The etch step (*O)2Si(OH)2 + HF(g) + H2O(g) → (*O)SiF(OH)2 + *OH + H2O(g) (HF breaking the Si-O back bond, with H2O as the proton's relay) on α-quartz SiO2(0001) with 9.7 geminal silanols per nm² (1.44 nm² cell) was studied in ωB97M-V//r²SCAN+rVV10 (remark: not checked against measurements; a better way to the gas may need less), where its product desorption energy equals 0.57 eV.
Within RPBE//r²SCAN+rVV10, the reaction Ge2H6(g) + Cl* → GeH3* + GeH3Cl(g) (exchange with a surface group; the two bonds swap partners) at a surface Ge atom next to Si on Cl/Si(001)-(2×1) (slab model with a 2.36 nm² lateral cell) (remark: not checked against measurements; includes a rearrangement after desorption) is found to have a desorption energy of the gaseous product of -1.19 eV.
The etch step (*N)2(*NH)SiF + HF(g) + NH3(g) → (*N)(*NH)SiF2 + *NH + NH3(g) (HF breaking the Si-N back bond (to *N), with NH3 as the proton's relay) on OH/NH-terminated β-Si3N4(0001) (6.0 OH/nm², 6.0 NH/nm²) (simulation box with 1.50 nm² in-plane area) was studied in r²SCAN+rVV10 (remark: not checked against measurements; a better way to the gas may need less; the surface is metastable, as it has a lower form), where its desorption energy of the gas-phase product equals 0.44 eV.